β-trisilicon tetranitride (space group P6₃/m, hexagonal), O interstitial next to an Al substitutional on Si, charge -1, atom: Al with 4 N at 1.84 to 1.95 Å and 1 O at 1.88 Å, part of the defect / r²SCAN ΔSCF (remark: such values missed their lab check, which had only other elements) / Al 2p BE shift referenced to the aluminum-on-silicon defect with charge -1 0.28 eV / initial-state contribution to the Al 2p core-level shift relative to substitutional Al on the Si site in charge state -1 0.28 eV / Al 2p XPS shift due to final-state effects (referenced to aluminum substituting for silicon in the -1 charge state) 0.00 eV
Ru(PF₂)₂(PF₃)₂* dissociation into Ru(PF₂)(PF₃)₂* and PF₂* on Ru(0001) / optB88-vdW//rev-vdW-DF2 (remark: the same calculation in rev-vdW-DF2 missed its lab check) / E_TS − E_IS, with the adsorbed reactant as initial state 0.24 eV
substrate-free Hf₀.₅Zr₀.₅O₂ film with a thickness of 4 cation layers, cut parallel to the (100) plane of the polar Pca21 crystal, polarization along the c axis, alternating Hf/Zr layers, coverage of 2 H₂O per 26 Å² on each surface / r²SCAN+rVV10 (remark: not checked against measurements) / mean cation Bader charge Q_B in cation layer 1 from the positively polarised surface 2.69 e / mean cation Bader charge Q_B in cation layer 2 from the positively polarised surface 2.67 e / mean cation Bader charge Q_B in cation layer 3 from the positively polarised surface 2.67 e / mean cation Bader charge Q_B in cation layer 4 from the positively polarised surface 2.66 e
elementary step CH₂NH* + * → CHNH* + H* on Al₃Ta(110) with Al termination / harmonic transition-state theory on RPBE//rev-vdW-DF2 (remark: a lower minimum than the products' lies just after the saddle) / log10 of the reverse rate constant in s⁻¹ at 300 °C, per site at unit coverages 8.2
α-Ga2O3 (space group R-3c), Cr on Ga's site, in the growth that favours it most, with chemical potentials relative to the elements of -1.13 eV for Cr and -0.17 eV for Ga / r²SCAN with HSE06 band edges (remark: not checked against measurements) / formation energy (charge +3, Fermi level at VBM) -3.92 eV / formation energy (charge +2, Fermi level at VBM) -3.01 eV / formation energy (charge +1, Fermi level at VBM) -1.78 eV / formation energy (charge 0, Fermi level at VBM) 0.12 eV / defect formation energy E^f for a mid-gap Fermi level 0.12 eV
ligand exchange [Hf(SO₄)(OH)₂(H₂O)₃] + HSO₄⁻ + H⁺ → [Hf(SO₄)₂(H₂O)₄] + H₂O in water, ligand, in any protonation state: sulfate / r²SCAN-D4/SMD//B3LYP-D4 with no outer waters and a literature proton hydration energy (remark: not checked against measurements, and ωB97M-V/SMD's mean absolute error on binding constants is 8.1 log units) / decimal logarithm of the equilibrium constant K at 25 °C 6.4
Cu_6 cluster on H-terminated Si₀.₅Ge₀.₅(100)-(2×1) (one H per dimer atom), lowest-lying isomer found, unreacted with the support / DFT (PBEsol) (remark: the same calculation in r2SCAN+rVV10 missed its lab check; a larger cell may hold a lower, longer shape; rests on an intact structure that is metastable against reacting with the surface) / energy per atom relative to the bulk metal 1.13 eV / cohesive energy per atom of the adsorbed cluster, including its bonding to the surface, vs. free atoms (positive = bound) 2.94 eV / energy to split into supported clusters of 4 and 2 atoms 0.85 eV / energy to split into supported clusters of 3 and 3 atoms 0.83 eV
wurtzite aluminium nitride, Pt substitutional on Al, charge state 0, 3 unpaired spins, defect concentration 1e20 cm⁻³, at 300 K in the relaxation time approximation / r²SCAN + T-matrix and Boltzmann transport (remark: this method missed its lab check; leaves out scattering by the defect's spin or reorientation) / ν at 50% cumulative κ_L 6.7 THz / mean free path below which phonons carry 50% of the heat 70 nm
rutile titania (space group P4₂/mnm, tetragonal), Ti-site vacancy, in the q = -4 charge state / r2SCAN meta-GGA / mean Bader charge per atom for 6 O atoms lying 2.1 Å from the defect center -1.02 e / mean Bader charge per atom for 2 Ti atoms lying 2.8 Å from the defect center 2.30 e / mean Bader charge per atom for 8 Ti atoms lying 3.5 Å from the defect center 2.29 e
non-crystalline InGaZnO₄, Zn atom (bonded to 5 O; 3.19 Å from the defect) at an O vacancy holding one H (charge -1; as H on metal; the missing O was bonded to 2 Ga and 1 Zn; nearest metals Ga at 1.9 Å, Zn at 2.5 Å, Ga at 2.9 Å, Ga at 3.1 Å and In at 3.6 Å) / HSE06 on r²SCAN geometries (remark: such values missed their lab check; a learned potential made the glass; metals trap two of the electrons, and in HSE06 such forms are almost never as stable as charge +1; includes a lasting rearrangement of the glass) / zinc-67 quadrupolar coupling C_Q -10.0 MHz
GaN (space group P63mc), inversion domain boundary of the type IDB* on (10-10), under 3% compressive strain along the plane's normal, counting the work against that constant stress, repeated every 30 Å / r2SCAN meta-GGA (remark: not checked against measurements; a shift away from the gap comes only from the repetition) / computed BGN -0.024 eV / VBM shift relative to the perfect crystal -0.008 eV / E_CBM − E_CBM(perfect crystal) 0.016 eV
gaseous Ti(NMe2), name: (dimethylamido)titanium / ωB97X-D3(BJ) (remark: a ground state's spin is unsure) / Hirshfeld charge q(Ti) 0.23 e / Hirshfeld partial charge of the N(CH3)2 ligand -0.23 e / Hirshfeld ρ_s(Ti) 2.93 / spin population (Hirshfeld) on N(CH3)2 0.07
the Si adatom on Rh-terminated Pnma Rh2Si(100), ideal cut, lowest-energy termination / PBEsol + transition-state theory with r²SCAN vibrations (remark: the same calculation in r2SCAN missed its lab check on pure metals' adatoms) / log10 D_defect (cm²/s) at 300 °C, ∥ [010] -11.7 / log10(δD_s / cm³ s⁻¹) at 100 °C along [010], stoichiometric crystal -42.1 / log10(δD_s / cm³ s⁻¹) at 300 °C along [010], stoichiometric crystal -30.5 / log10(δD_s / cm³ s⁻¹) at 400 °C along [010], stoichiometric crystal -27.2
clean alpha-Al₂O₃ (0001), etch step (*Br)2(*O)3AlBr → the surface without it + AlBr3(g) (AlBr3 leaving; once the site has reacted with 3 HBr), 1.37 nm² surface cell / rev-vdW-DF2//r²SCAN+rVV10 (remark: not checked against measurements; other bonds change too) / reaction energy for infinitely separated products 5.52 eV
one Sc atom on free-standing monolayer 1H-MoSe2 with one Mo vacancy / rev-vdW-DF2 on r²SCAN+rVV10 geometries (remark: the same calculation in r2SCAN+rVV10 missed its lab check) / binding energy at the most stable site, relative to the free atom (positive = bound) 9.92 eV / lowest-energy-site energy with respect to an adatom on the pristine monolayer -8.03 eV
aluminium diboride (space group P6/mmm, hexagonal), geometry optimized at the r²SCAN level / LAK + Boltzmann transport with a constant mean free path (remark: not checked against measurements) / orbital contribution to the transverse MR ratio (3-axis avg., B·λ = 100 T·nm) 0.20 % / orbital contribution to the transverse MR ratio (3-axis avg., B·λ = 1000 T·nm) 7.8 % / three-axis-averaged longitudinal orbital magnetoresistance at Bλ = 100 T·nm 0.050 % / three-axis-averaged longitudinal orbital magnetoresistance at Bλ = 1000 T·nm 2.5 %
gas-phase dissociative ionization e⁻ + Ir(iPr-amd)(CO)2 → Ir(iPr-amd)(CO) + CO⁺ + 2 e⁻, iPr-amd: N,N'-diisopropylacetamidinato / PBE0-D3(BJ)//ωB97X-D3(BJ) (remark: not checked against measurements) / E_th (thermochemical, 0 K) 17.01 eV
amorphous Ta₂O₅ surface with an OH density of 4.7 nm⁻², reaction MoCl5 → MoCl4* + Cl* at a full inhibitor layer of butanethiol (bound by BuSH + OH* → C4H9S* + H2O; 3.1 per nm²), 1.27 nm² supercell / optB88-vdW//r²SCAN+rVV10 (remark: not checked against measurements; an unconfirmed saddle; one patch of a glass that a learned potential made; the slab has a lower form) / transition-state energy relative to the adsorbed state 1.26 eV
gas-phase reaction HfBr4 + H2O → HfBr3(OH) + HBr / transition-state theory on CCSD(T)//PBE0-D3(BJ) (remark: not checked against measurements; the barrier from the reactants' complex may be much higher) / decadic logarithm of the rate per molecule (s⁻¹) at T = 200 °C with 100 Pa of the co-reactant 1.1 / decadic logarithm of the rate per molecule (s⁻¹) at T = 300 °C with 100 Pa of the co-reactant 1.5 / decadic logarithm of the rate per molecule (s⁻¹) at T = 400 °C with 100 Pa of the co-reactant 1.8
CH₃CH(CH₃)OH* ⟶ CH₃CH(CH₃)O* + H* at the Al-terminated (110) facet of γ-phase TiAl / RPBE//rev-vdW-DF2 (remark: not checked against measurements) / surface reaction energy ΔE, each adsorbate in its own cell -0.87 eV
gaseous BMe2 / PBE0-D3(BJ) / dipole moment 1.06 D / E_HOMO -4.94 eV / computed HOMO/LUMO gap, ΔE_H-L 4.09 eV / zero point energy 193.3 kJ mol⁻¹ / S°(298 K) 291 J/(mol K) / harmonic vibrational frequency of the most intense IR band 1328 cm^-1
Au2 on S-deficient monolayer MoS₂ (freestanding, one S vacancy per 16 top S sites), lowest-lying isomer found, unreacted with the support / HSE06+D3(BJ)//r²SCAN+rVV10 (remark: the same calculation in r2SCAN+rVV10 missed its lab check) / cohesive energy per atom of the adsorbed cluster, including its bonding to the surface, vs. free atoms (positive = bound) 2.73 eV
O-covered Mo(110) (0.50 ML, threefold sites, 2×1), surface Mo atom (bonded to O and 10 Mo, and to C of the adsorbate; 1.1 Å below the adsorbate-free surface's top heavy atom; one of 2 alike) beside reacted GaMe3 (split into C2H6Ga (on O) and CH3 (on Mo)), adsorbed at a surface density of 0.89 × 10¹⁴ per cm² / PBEsol ΔSCF on r²SCAN+rVV10 geometries (remark: its lab check passed, but had no case like this; other products may be lower) / Mo 3d5/2 binding energy (referenced to the Fermi level, calibrated to one measured line) 228.11 eV / Mo 3d5/2 binding energy shift relative to the substrate peak 0.21 eV
thermal ALD process for MoSi₂ with MoCl₄ as the first precursor and SiH₃CH₃ as the second reactant on Si-terminated tetragonal MoSi₂(112), doses: 10 Pa for 2 s then 100 Pa for 10 s, with 5 s purges / a mean-field microkinetic model on rev-vdW-DF2 (worse than guessing on published processes) (remark: this model missed its lab check; some by-products' volatility is assumed; saturation is unsure, as dense layers rebuild the surface; no growth of MoSi2, with solid C favoured; that may be false, as this functional puts deposition too far uphill) / net GPC (Mo, 100 °C) 0.00 atoms/nm² / net GPC (Si, 100 °C) 0.00 atoms/nm²
monoclinic β-Ga₂O₃ (C2/m) with 1.67% of the Ga atoms replaced by Sn (6.3×10²⁰ cm⁻³), periodic supercell, dopant charge state q = 0, site next to 6 O, undoped r2SCAN cell parameters, site point group m, SOC not included / TASK on r²SCAN geometries (remark: the same calculation in HSE06 missed its lab check) / computed bandgap shift upon doping, measured between the host-like band edges -0.073 eV
SiH3Me adsorbed on α-cristobalite SiO2(101) with 4.9 single silanols per nm², coverage 0.61 per nm², intact / r²SCAN+rVV10 / net Bader charge of the adsorbate 0.03 e / vacuum energy level shift on adsorption -0.05 eV
D022-Ga₃Ti / r2SCAN meta-GGA (remark: not checked against measurements) / G/A (ballistic) across (001) 0.495 ×10¹⁵ S/m² / G/A (ballistic) across (100) 0.547 ×10¹⁵ S/m² / G/A (ballistic) across (110) 0.499 ×10¹⁵ S/m² / G/A (ballistic) across (101) 0.548 ×10¹⁵ S/m² / G/A (ballistic) across (111) 0.504 ×10¹⁵ S/m² / average Sharvin conductance per unit area over all plane orientations 0.524 ×10¹⁵ S/m²
an O vacancy with added N near the interface of HfO2 on Si(001), 0.3 Å into the amorphous HfO2 from interface 1, the upper (001) face of Si against HfO2 / HISS (remark: one site in one model; shallow levels aren't counted; includes a wider rearrangement of the stack) / stable charge state q for E_F = E_V (Si) 1 e / stable charge state with the Fermi level at the conduction band minimum of Si -1 e
the reaction SiH3SiH* → SiH3* + SiH* on Ru/Si-terminated CsCl-type RuSi(110) / harmonic transition-state theory on rev-vdW-DF2 (remark: this method missed its lab check on barriers) / log10 of the reverse rate constant in s⁻¹ at 300 °C, per site at unit coverages 7.8
O solute at a Σ7 (111) twist boundary in fcc Cu, area per solute atom of 1.16 nm² / r2SCAN meta-GGA (remark: this method missed its lab check) / impurity segregation energy at the preferred site with respect to an interstitial position in bulk Cu (negative = exothermic) -0.79 eV
2% biaxially tensile-strained free-standing ML 2H-WSe₂ containing one O_Se defect / HSE06 hybrid DFT (remark: such sites, shapes and spins missed their lab check) / net magnetic moment from spin at q = 0 0.0 μB / d(O–W) to the nearest neighbour at q = 0 2.07 Å / Bader charge of the O atom in charge state 0 -1.17 e
gas-phase reaction BBr3(AsH3) → BBr3 + AsH3 / ωB97M-V//PBE0-D3(BJ) (remark: this method missed its lab check) / bond dissociation enthalpy at 298 K 9.7 kJ mol⁻¹ / reaction Gibbs free energy at 298 K and 1 bar -35 kJ mol⁻¹ / reaction Gibbs free energy at 500 K and 1 bar -66 kJ mol⁻¹ / reaction Gibbs free energy at 700 K and 1 bar -97 kJ mol⁻¹